## the aqueous cleavage of the Si-H bond of SiHF2-H by water, 3 further explicit waters, in pure water, associative path
DLPNO-CCSD(T)/CBS//B3LYP-D4 plus ωB97M-V/SMD solvation results
remark: this method missed its lab check; the change with temperature is unreliable
log10 of the reaction rate per bond in 1/s from the Eyring equation for pure water at 80 °C: 0.4
log10 of the reaction rate per bond in 1/s from the Eyring equation for pure water at 160 °C: 1.4

## aqueous-phase rupture of the Si–O linkage by H2O, facilitated by H₃PO₄, in titanium silicate modeled as the cluster Si(OH)₃-OTi(OH)₃, explicit solvation by 3 further H2O, 1 mol dm⁻³ etchant, by an associative mechanism
LC-ωPBE-D3(BJ)/SMD//B3LYP-D4 results
remark: this method missed its lab check; the change with temperature is unreliable; the metal has fewer neighbors than in many solids, so may react far more easily than its film; the metal may hold too few waters; forms with a further bridge, which can be much lower, were left out
log10 of the Eyring rate constant per bond (s⁻¹) at 80 °C and 1 M etchant: -1.4
log10 of the Eyring rate constant per bond (s⁻¹) at 160 °C and 1 M etchant: -1.1

## the aqueous cleavage of the Si-Cl bond of Si(OSiH3)(OH)2-Cl (a cluster model of SiO2 with leftover Cl) by acid hydrolysis with H3O⁺, 3 further explicit waters, etchant at 1 mol/L, associative path
r²SCAN-D4/SMD//B3LYP-D4 results
remark: this method missed its lab check; the change with temperature is unreliable; probably too high, as the hydronium must stay beside the bond
log10 of the Eyring rate constant per bond (s⁻¹) at 80 °C and 1 M etchant: 2.2
log10 of the Eyring rate constant per bond (s⁻¹) at 160 °C and 1 M etchant: 2.3

## Si–O scission (cluster: Si(CH₃)₂(OH)-OSi(OH)₃, model for: low-k OSG, etchant: HF, solvent: water), explicit solvation by 3 further H2O, 1 mol dm⁻³ etchant, by an associative mechanism
ωB97M-V/C-PCM//B3LYP-D4 results
remark: this method missed its lab check; the change with temperature is unreliable
log10 of the Eyring rate constant per bond (s⁻¹) at 80 °C and 1 M etchant: -2.6

## aqueous F⁻ attack on cluster-modeled low-k organosilicate (Si(CH₃)(OH)₂-OSiH₃) with Si-O bond rupture, explicit solvation by 3 further H2O, 1 mol dm⁻³ etchant, by an associative mechanism
DLPNO-CCSD(T)/CBS//B3LYP-D4 plus ωB97M-V/SMD solvation results
remark: this method missed its lab check; the change with temperature is unreliable
log10 of the Eyring rate constant per bond (s⁻¹) at 80 °C and 1 M etchant: 1.2

## Si-N bond breaking in silicon nitride (modeled by the cluster Si(NH₂)₂(OH)-NHSiH₃) by H2O with assistance from F⁻ in aqueous solution, explicit solvation by 3 further H2O, 1 mol dm⁻³ etchant, by an associative mechanism
ωB97M-V/C-PCM//B3LYP-D4 results
remark: this method missed its lab check; the change with temperature is unreliable; ωB97M-V's Si-N barriers are far below those from measured etch rates
log10 of the Eyring rate constant per bond (s⁻¹) at 80 °C and 1 M etchant: -0.7

## OH⁻-mediated In–O bond scission in the In₂O₃ model cluster In(OH)₂(H₂O)-OIn(OH)₂(H₂O) in water, explicit solvation by 3 extra waters, 1 molar etchant, hydrolytic mechanism
LC-ωPBE-D3(BJ)/SMD//B3LYP-D4 results
remark: this method missed its lab check; the change with temperature is unreliable; the metal has fewer neighbors than in many solids, so may react far more easily than its film; the metal may hold too few waters; ωB97M-V's barriers on metals are below measured ones; forms with a further bridge, which can be much lower, were left out
log10 of the Eyring rate constant per bond (s⁻¹) at 80 °C and 1 M etchant: 9.5

## Si–H bond rupture in aqueous medium with F⁻ as the etching species (SiGe represented by the cluster Si(GeH₃)₂F–H), explicit solvation by 3 further H2O, 1 mol dm⁻³ etchant, by an associative mechanism
r²SCAN-D4/SMD//B3LYP-D4 results
remark: this method missed its lab check; the change with temperature is unreliable
log10 of the Eyring rate constant per bond (s⁻¹) at 80 °C and 1 M etchant: 0.1